First-principles data

Rb4ZnP2 [R-3m] / DFT-r2SCAN / m$_{e}$*: 0.29 m_e
CdGeIn4O8 [R3m] / PBEsol+D3(BJ) (remark: doubtful: the gap is so narrow that the bands may be inverted) / m$_{e}$*: 0.84 m_e
Pb3Cl3I2Br [R3] / mTASK / m$_{e}$*: 0.63 m_e
CuIrSiS$_{4}$ [Imma] / optB88-vdW / m$_{e}$*: 0.44 m_e
Ba$_{2}$CaB$_{2}$O$_{6}$ [R$\bar{3}$m] / DFT-r2SCAN / m$_{e}$*: 0.53 m_e
NaTlZnS$_{2}$ [C2/m] / DFT-r2SCAN / m$_{e}$*: 0.53 m_e
Rb$_{2}$Li$_{2}$MgZnSe$_{4}$ [C222] / optB86b-vdW / m$_{e}$*: 0.22 m_e
RbAu$_{3}$Te$_{2}$ [P$\bar{3}$m1] / WC / m$_{e}$*: 0.52 m_e
SrCu$_{2}$SiS$_{3}$Se [P1] / DFT-PBEsol / m$_{e}$*: 0.43 m_e
AsTeF [P6$_{3}$mc] / DFT-PBEsol / m$_{e}$*: 0.25 m_e
Pb$_{5}$S$_{2}$Se$_{3}$ [Immm] / DFT-r2SCAN (remark: doubtful) / m$_{e}$*: 0.16 m_e
Sr$_{2}$InO$_{3}$H [I4mm] / DFT-r2SCAN / m$_{e}$*: 0.51 m_e
SnC$_{2}$N$_{4}$ [Pn$\bar{3}$m] / DFT-r2SCAN / m$_{e}$*: 1.15 m_e
TlInZnSiTe$_{4}$ [I222] / BEEF-vdW / m$_{e}$*: 0.43 m_e
Ca$_{3}$MgC$_{4}$N$_{8}$ [R$\bar{3}$m] / DFT-r2SCAN / m$_{e}$*: 0.59 m_e
LiScTe$_{2}$ [P3m1] / DFT-HSE06 / m$_{e}$*: 0.68 m_e